Simulation summary

- crystalline GaSb (F-43m) containing 6.25 Sn_Ga impurities per hundred Ga sites (1.1×10²¹ cm⁻³), regular array of uncharged dopant atoms, r2SCAN+rVV10-optimized cell of the undoped host, spin-orbit effects omitted: HSE06 on r2SCAN geometries (remark: this method missed its lab check) Burstein–Moss shift ΔE_BM (undoped host, rigid bands, same electron concentration) 0.681 eV, electron optical mass (pristine host, rigid-band model, same carrier concentration) 0.203 mₑ, ħω_p (unscreened, undoped host in the RBA, equal electron density) 2.73 eV
- H-terminated Si(001)-(2×1), reaction GeCl4(g) + H* → GeCl3* + HCl(g) (exchange with a surface group; the two bonds swap partners) at a surface Ge atom next to Ge, slab area 2.36 nm² per cell: r2SCAN+rVV10 (remark: its k-points omit Γ, so the gap may be too wide) theoretical initial band gap E_g of the thin slab with its surface states 1.99 eV, theoretical post-reaction bandgap of the thin slab with surface states included and any volatile product desorbed 1.99 eV
- In vacancy near the interface of HfO2 on In-terminated InAs(001), cation-terminated InAs(001)/HfO2, lower face, interface 2, 1.0 Å inside the InAs, 2 As + 2 O site coordination: HSE06 hybrid DFT (remark: one site in one model) total spin magnetisation in charge state -2 1 Bohr magnetons, minimum cross-vacancy O-As distance, q = -2 2.83 Å, largest Hirshfeld atomic magnetic moment, on As, in charge state -2 0.66 Bohr magnetons
- N on O's site with added H near the interface of amorphous Al2O3 on amorphous InGaZnO4, 6.6 Å into the amorphous InGaZnO4 from interface 2: HSE06 hybrid DFT (remark: one site in one model; the glass itself may hold the carrier; the passivant doesn't stay bonded at the defect; includes a wider rearrangement of the stack; an unsure charge correction; its depth differs with its charge; this method missed its lab check) (+6/0) charge transition level above the a-InGaZnO4 VBM 1.93 eV